Computed values

[r²SCAN] Al7ScN8 (Cm, monoclinic): D_calc = 3.30 g/cm^3, ΔE vs. competing phases = 84 meV atom⁻¹, cohesive energy = 5.83 eV/atom
[r²SCAN] CsBaBi2 (C2/m): D_calc = 6.06 g/cm^3, ΔE vs. competing phases = 80 meV atom⁻¹, cohesive energy = 2.55 eV/atom, total DOS at the Fermi energy = 0.15 per eV per atom
[r²SCAN] IrY2Ge (Amm2, orthorhombic): D_calc = 8.26 g/cm^3, ΔE vs. competing phases = 24 meV atom⁻¹, cohesive energy = 5.75 eV/atom, total DOS at the Fermi energy = 0.54 per eV per atom
[r²SCAN] Zn2Cu5Si (I4/mmm, tetragonal): D_calc = 8.22 g/cm^3, ΔE vs. competing phases = 27 meV atom⁻¹, cohesive energy = 3.46 eV/atom, total DOS at the Fermi energy = 0.25 per eV per atom